DFT results

hydroxylated β-Ga₂O₃(010) surface (5.8 terminal OH nm⁻², 5.8 bridging OH nm⁻²) after substitution of F for 5.8 OH nm⁻², simulation cell with a 1.37 nm² cross-section parallel to the surface | r2SCAN+rVV10 (remark: from a provisional projection) | mean ICOHP per F–Ga bond, added F with 1 Ga neighbours: -6.67 eV | avg. F-Ga bond order from ICOBI, added F on 1 Ga: 0.60